When PbCdZn$_{2}$Se$_{4}$ (P3m1) is calculated with HSE06, the lattice constant a is 4.177 Å, the c is 14.87 Å, the D$_{calc}$ is 5.663 g/cm3 and the average nearest-neighbor distance ⟨d$_{NN}$⟩ is 2.592 Å.
We ran r2SCAN+D3(BJ) on C$_{10}$H$_{5}$ClO$_{3}$ (P$\bar{1}$) (at 6 GPa) and found that its lattice constant a is 3.432 Å, its b lattice parameter is 5.444 Å, its c is 17.79 Å, its D$_{calc}$ is 2.109 g/cm3, its average nearest-neighbor distance ⟨d$_{NN}$⟩ is 1.212 Å and its shortest Cl–neighbor distance in the first coordination shell is 1.723 Å.
When Ta$_{2}$Cd (I4/mmm) is calculated with r2SCAN, the lattice constant a is 3.432 Å, the c is 9.620 Å, the D$_{calc}$ is 13.90 g/cm3 and the average nearest-neighbor distance ⟨d$_{NN}$⟩ is 2.853 Å.
We ran r2SCAN on Ru$_{2}$RhNi$_{2}$Ga$_{5}$ (R$\bar{3}$m) (-1% uniaxial strain along [0001]) and found that its lattice constant a is 4.190 Å, its c is 25.46 Å, its D$_{calc}$ is 9.923 g/cm3, its average nearest-neighbor distance ⟨d$_{NN}$⟩ is 2.498 Å, its shortest Ga–neighbor distance in the first coordination shell is 2.466 Å and its maximum first-shell bond length around gallium is 2.985 Å.
When WMo$_{2}$Ni$_{2}$ (I4mm) is calculated with r2SCAN, the lattice constant a is 3.128 Å, the c is 13.94 Å, the D$_{calc}$ is 12.01 g/cm3, the average nearest-neighbor distance ⟨d$_{NN}$⟩ is 2.560 Å, the shortest Ni–neighbor distance in the first coordination shell is 2.520 Å and the maximum first-shell bond length around nickel is 3.128 Å.
When Ta$_{2}$GaCl$_{6}$ (C2/m) is calculated with r2SCAN+rVV10, the lattice constant a is 12.77 Å, the b lattice parameter is 3.321 Å, the c is 10.55 Å, the D$_{calc}$ is 5.144 g/cm3, the average nearest-neighbor distance ⟨d$_{NN}$⟩ is 2.554 Å and the cell angle beta (conventional cell) is 111.7 degrees.
We ran HSE06 on LiSr$_{2}$AuO$_{4}$ (P4/mmm) and found that its lattice constant a is 5.708 Å, its c is 3.424 Å, its D$_{calc}$ is 6.595 g/cm3, its average nearest-neighbor distance ⟨d$_{NN}$⟩ is 2.168 Å, its shortest Li–neighbor distance in the first coordination shell is 2.033 Å and its maximum first-shell bond length around lithium is 2.033 Å.
When Rh$_{4}$CuAl$_{3}$ (R$\bar{3}$m) is calculated with r2SCAN, the lattice constant a is 4.193 Å, the c is 20.59 Å, the D$_{calc}$ is 8.838 g/cm3 and the average nearest-neighbor distance ⟨d$_{NN}$⟩ is 2.547 Å.
When W2Mo (Cmcm) is calculated with r2SCAN, the lattice constant a is 3.162 Å, the b lattice parameter is 13.41 Å, the c is 4.473 Å, the D$_{calc}$ is 16.23 g/cm3 and the average nearest-neighbor distance ⟨d$_{NN}$⟩ is 2.737 Å.
We ran PBEsol on Rh$_{2}$Co$_{3}$ (I4/mmm) and found that its lattice constant a is 2.597 Å, its c is 17.39 Å, its D$_{calc}$ is 10.83 g/cm3 and its average nearest-neighbor distance ⟨d$_{NN}$⟩ is 2.483 Å.
When Cd$_{3}$Zn$_{3}$S$_{2}$Se$_{4}$ (Pm) (+1.6% biaxial strain in the (001) plane) is calculated with r2SCAN, the lattice constant a is 7.222 Å, the b lattice parameter is 4.157 Å, the c is 10.01 Å, the D$_{calc}$ is 5.047 g/cm3, the average nearest-neighbor distance ⟨d$_{NN}$⟩ is 2.470 Å and the shortest Cd–neighbor distance in the first coordination shell is 2.549 Å.
When MnFeAu$_{4}$Zn$_{2}$ (P4/mmm) is calculated with r2SCAN, the lattice constant a is 4.352 Å, the c is 6.646 Å, the D$_{calc}$ is 13.58 g/cm3 and the average nearest-neighbor distance ⟨d$_{NN}$⟩ is 2.727 Å.